DFT-PBEsol predicts that the band of the Si-O stretch of OH bonded to Si (mixed with the motion of the slab's own bonds; the lower in wavenumber of 2 such; 2 modes per cell) at the reacting site after the step O-SiMe3* + SiCl4 → O-SiCl3* + SiMe3Cl (earlier: SiMe3(NMe2) binds at O-H and loses NMe2 as HNMe2) on low-cristobalite SiO2(101) (single-silanol coverage: 4.9 nm⁻²) (cell covering 1.6 square nanometres) (remark: not checked against measurements; the product may have lower forms) has an infrared intensity I_⊥ (per cell, field perpendicular to the surface plane) of 100 km/mol.
HISS predicts that an interstitial Ag atom (Ag_i) in alpha-Al2O3 (net spin moment: 1 μB for charge 0, 0 μB for charge -1, metastable defect configuration for charge 0) (remark: one charge is never the lowest (negative U); such barriers missed their lab check, and real ones can be far lower) has a classical thermal barrier for electron capture from the 1D configuration-coordinate model, starting charge state 0 of 0.05 eV and a Marcus electron-capture barrier, q = 0 of 0.02 eV.
HSE06 ΔSCF on r²SCAN+rVV10 geometries predicts that a C atom (bonded to O and Co; C-O 1.14 Å, C-Co 1.80 Å; one of 5 alike) of intact adsorbed dicobalt hexacarbonyl tert-butylacetylene on F-terminated m-HfO2(-111) (18.3 F nm⁻²) (surface coverage 0.76 nm⁻²) (remark: not checked against measurements; the surface is metastable, as it has a lower form; a bond of the surface opens; less sure, as electrons probably drifted into a level that the hole pulls down) has a core-level C 1s binding-energy shift (relative to C bonded to O and Co in gaseous CCTBA, a mean over 5 such atoms) of -0.05 eV.